Calculated properties

compound, symmetry, case, method, remark, result
NbVAu2, P4/mmm, +0.75% biaxial strain in the (110) plane, HSE03, -, density of states within about 0.2 eV of the Fermi energy 0.741 states/eV per atom; ⟨v_F⟩ 3.937 10⁵ m/s; strain-induced change in total energy -0.142 meV/atom; half-trace of the in-plane stress tensor (compression negative) 0.696 GPa
LaMn2AlGaB, P4mm, -, DFT (PBEsol), -, density of states within about 0.2 eV of the Fermi energy 0.617 states/eV per atom; spin polarization ratio near the Fermi energy -50.35 %; shear modulus (VRH average) 90.49 GPa; Hill-averaged Young's modulus 218.9 GPa; single-crystal elastic constant C11 290.4 GPa; single-crystal elastic constant C12 65.28 GPa
InAuNiSn, P3m1, +1.5% isotropic strain within the (11-20) plane, DFT (PBEsol), -, "density of states within about 0.2 eV of the Fermi energy 0.528 states/eV per atom; ⟨v_F⟩ 7.285 10⁵ m/s; Drude ħω_p (rms average over x, y and z) 6.842 eV; mean ρ_0 × λ over crystal directions 9.049 10⁻¹⁶ Ω m²; half-trace of the in-plane stress tensor (compression negative) 1.826 GPa"
Y2AlSi2, Immm, -0.5% isotropic strain within the (001) plane, MS2, -, density of states within about 0.2 eV of the Fermi energy 0.438 states/eV per atom
VMoS4, Amm2, on the lattice of WMoS4, rVV10, -, density of states within about 0.2 eV of the Fermi energy 0.558 states/eV per atom
TiTaNbMo3, Cmm2, -, DFT (r2SCAN), -, "density of states within about 0.2 eV of the Fermi energy 0.914 states/eV per atom; Drude ħω_p (rms average over x, y and z) 6.488 eV; mean ρ_0 × λ over crystal directions 7.259 10⁻¹⁶ Ω m²"
L21 TiNi2Ga, -, -, DFT (r2SCAN), -, "density of states within about 0.2 eV of the Fermi energy 0.795 states/eV per atom; ⟨v_F⟩ 2.904 10⁵ m/s; Drude ħω_p (rms average over x, y and z) 3.989 eV; mean ρ_0 × λ over crystal directions 9.747 10⁻¹⁶ Ω m²"
Gd2BiO2, I4/mmm, +2% biaxial strain in the (001) plane, SCAN+rVV10, -, density of states within about 0.2 eV of the Fermi energy 0.127 states/eV per atom; spin polarization ratio near the Fermi energy -2.22 %; maximum local spin moment 6.841 μ_B
HfPt7, Fm-3m, -, DFT (r2SCAN), -, density of states within about 0.2 eV of the Fermi energy 0.959 states/eV per atom
ordered Sn0.25Si0.25Ge0.5, P3m1, at 3 gigapascals, DFT (r2SCAN), -, density of states within about 0.2 eV of the Fermi energy 0.058 states/eV per atom
VIrO4, Cmmm, -, mBEEF, -, density of states within about 0.2 eV of the Fermi energy 0.483 states/eV per atom; spin polarization ratio near the Fermi energy 27.23 %; maximum local spin moment 1.152 μ_B
HfNi5, Cmmm, -3% isotropic strain within the (100) plane, rev-vdW-DF2, "doubtful: the average over energy may be far from the value at the Fermi level itself, and can even change the other way", density of states within about 0.2 eV of the Fermi energy 0.911 states/eV per atom
BaAu2GaGe, I-4m2, -0.75% isotropic strain within the (110) plane, DFT (PBEsol), -, density of states within about 0.2 eV of the Fermi energy 0.461 states/eV per atom; strain-induced change in total energy 0.557 meV/atom; half-trace of the in-plane stress tensor (compression negative) -0.534 GPa
ordered Hf0.75Ti0.25C, I4/mmm, -, r2SCAN+SOC, -, density of states within about 0.2 eV of the Fermi energy 0.123 states/eV per atom
RuIr3, Pmmm, -, DFT (PBEsol), -, "density of states within about 0.2 eV of the Fermi energy 0.936 states/eV per atom; ⟨v_F⟩ 5.504 10⁵ m/s; Drude ħω_p (rms average over x, y and z) 9.741 eV; mean ρ_0 × λ over crystal directions 4.093 10⁻¹⁶ Ω m²; relative energy vs. the I4/mmm polymorph 7.66 meV/atom"
Fe3GaAl2, P4/mmm, -2.4% isotropic strain within the (001) plane, AM05, -, density of states within about 0.2 eV of the Fermi energy 1.101 states/eV per atom; spin polarization ratio near the Fermi energy -71.09 %; maximum local spin moment 0.777 μ_B; strain-induced change in total energy 6.609 meV/atom; half-trace of the in-plane stress tensor (compression negative) -7.019 GPa